- SrMnPdAs2 [I-4m2], (100) surface, 6.2 Å film: PBEsol surface energy 1.1 J/m²
- (0001)-oriented rhombohedral InZn<sub>2</sub>La<sub>4</sub> surface [R-3m], 8.4 Å film: HSE06 (remark: doubtful: it includes the strain energy of another functional's geometry) surface energy 0.7 J/m²
- (110)-oriented B2 TlLi surface, 7.2 Å film: r2SCAN surface energy 0.5 J/m²
- (010)-oriented rhombohedral ordered Sn<sub>0.5</sub>Ge<sub>0.5</sub>Se<sub>0.5</sub>Te<sub>0.5</sub> surface [R3m], 8.3 Å film: PBEsol surface energy 0.3 J/m²
- (110)-oriented tetragonal CuNiRu<sub>2</sub> surface [P4/mmm], 3.6 Å film: HSE06 (remark: doubtful: it includes the strain energy of another functional's geometry) surface energy 2.4 J/m²
- PtCu2Al [C2/m], (010) surface, 6.9 Å film: LDA (remark: doubtful: it includes the strain energy of another functional's geometry) surface energy 2.5 J/m²
- (100)-oriented tetragonal IrCeGe<sub>3</sub> surface [I4mm], 4.4 Å film: PBEsol surface energy 1.2 J/m²
- (100)-oriented tetragonal AgAuMn surface [I4mm], 8.3 Å film: HSE06 (remark: doubtful: it includes the strain energy of another functional's geometry) surface energy 1.1 J/m²
- (10-10)-oriented trigonal Ag<sub>3</sub>CaSr<sub>2</sub> surface [P-3m1], 9.3 Å film: r2SCAN surface energy 0.6 J/m²
- (100)-oriented tetragonal Pd<sub>2</sub>LaSb<sub>2</sub> surface [P4/nmm], 9.3 Å film: PBEsol surface energy 0.9 J/m²
- SrAl2TiO6 [C2/c], (100) surface, 7.8 Å film: MACE-MPA-0 (machine-learned potential) surface energy 0.4 J/m²
- (11-20)-oriented hexagonal ordered HfAs<sub>0.5</sub>P<sub>0.5</sub> surface [P6<sub>3</sub>/mmc], 9.2 Å film: HSE06 (remark: doubtful: it includes the strain energy of another functional's geometry) surface energy 1.8 J/m²
- (010)-oriented monoclinic Cu<sub>9</sub>Ag surface [C2/m], 7.2 Å film: PET-MAD-S 1.6 (machine-learned potential) surface energy 1.6 J/m²
- Ti2Pt3 [Cmcm], (010) surface, 9.5 Å film: HSE06 (remark: doubtful: it includes the strain energy of another functional's geometry) surface energy 1.7 J/m²
- (010)-oriented monoclinic NiTaHfSi<sub>2</sub> surface [C2/m], 5.7 Å film: SOGGA (remark: doubtful: it includes the strain energy of another functional's geometry) surface energy 2.8 J/m²
- (110)-oriented tetragonal InRh<sub>4</sub>Mg<sub>5</sub> surface [P4/mmm], 8.8 Å film: PET-OMat-S (machine-learned potential) surface energy 1.2 J/m²
- TiCo2Al3 [P4/mmm], (110) surface, 6.0 Å film: r2SCAN surface energy 2.2 J/m²
- (11-20)-oriented rhombohedral AlGaIrCa surface [R3m], 12.8 Å film: r2SCAN+SOC (remark: doubtful: it includes the strain energy of another functional's geometry) surface energy 1.3 J/m²
- (001)-oriented orthorhombic Rh<sub>3</sub>W surface [Pmmn], 4.7 Å film: rev-vdW-DF2 (remark: doubtful: it includes the strain energy of another functional's geometry) surface energy 2.7 J/m²
- (110)-oriented cubic Al<sub>2</sub>RhRu surface [Fm-3m], 8.4 Å film: LDA (remark: doubtful: it includes the strain energy of another functional's geometry) surface energy 2.6 J/m²
- (10-10)-oriented rhombohedral VMgN<sub>2</sub> surface [R-3m], 5.0 Å film: SevenNet-0 (machine-learned potential) surface energy 1.5 J/m²
- (100)-oriented orthorhombic V<sub>5</sub>Ti surface [Cmmm], 4.3 Å film: PBEsol surface energy 2.5 J/m²
- dysprosium rhodium silicide (DyRh2Si2) [I4/mmm], (100) slab, 4.0 Å slab: r2SCAN (remark: doubtful: the cells may be in different spin or electronic states, so their differences needn't come from the stated change) surface energy 1.9 J/m²
- VPd6Cu5 [Cmmm], (010) surface, 17.5 Å film: PBEsol surface energy 1.8 J/m²